Computed values

Task: estimate the r2SCAN+rVV10 result for wurtzite Al0.67Sc0.33N with Ca on 2.08% of the cation sites and Si on 2.08% of the cation sites (stress-free, one quasi-random Al30Sc16SiCaN48 cell).
Answer: cell volume per cation 23.19 Å^3, c/a 1.531 and average internal cell parameter u, in units of c 0.3950